First-principles data

Compound & Case & Functional & Remark & Lowest unoccupied level of the slab (after the step, with any gaseous product gone, relative to vacuum) [eV] \\
\hline
Si(100)(2×1) with two I atoms per dimer (one on each Si) & etch step (*Si)2(*SiI)SiI + H2O(g) → (*Si)2(*SiI)Si(OH) + HI(g) (H2O replacing I), 1.18 nm² cell & r2SCAN+rVV10 & includes the strain of a crowded layer; its k-points omit Γ, so the gap may be too wide & -4.12 \\
Ge(100)(2×1) with two H atoms per dimer (one on each Ge) & etch step (*Ge)2(*GeH)GeH + N2O(g) → (*Ge)2GeH-O-*GeH + N2(g) (N2O inserting O into the Ge-Ge dimer bond), 1.28 nm² cell & r2SCAN+rVV10 & its k-points omit Γ, so the gap may be too wide & -3.56 \\